Calculated properties

Task: estimate the TASK on r2SCAN geometries result for the coherent twin boundary on (111) in GaSb in F-43m (a rotation twin, repeated every 36 Å) (remark: not checked against measurements; a shift away from the gap comes only from the repetition).
Answer: calculated BGN 0.002 eV, valence band edge shift with respect to the perfect crystal 0.011 eV and conduction band offset relative to the perfect crystal (positive upward) 0.009 eV